CHC(O)O(ads) → CO2(ads) + CH(ads) on Pt(111) | rev-vdW-DF2 | C–C distance at the transition state (breaking bond) 1.95 Å | magnitude of the imaginary frequency at the transition state in the rigid-slab approximation 582 1/cm | Bader charge on the adsorbate in the transition state (net) -0.46 e | ZPE correction to Ea,fwd -0.09 eV
OCHCC(O)O(ads) → CC(O)O(ads) + HCO(ads) on Ir(100) | rev-vdW-DF2 | C–C distance at the transition state (breaking bond) 1.99 Å | magnitude of the imaginary frequency at the transition state in the rigid-slab approximation 368 1/cm | Bader charge on the adsorbate in the transition state (net) -1.04 e | ZPE correction to Ea,fwd -0.06 eV
the reaction CH2C* → CH2* + C* on Al-terminated NiAl(100) | rev-vdW-DF2 | C–C distance at the transition state (breaking bond) 2.21 Å | magnitude of the imaginary frequency at the transition state in the rigid-slab approximation 393 1/cm | Bader charge on the adsorbate in the transition state (net) -3.14 e | ZPE correction to Ea,fwd -0.08 eV